When LiCrCoIO6 (R3) is calculated with TASK, the maximum site-projected spin moment is 3.021 Bohr magnetons.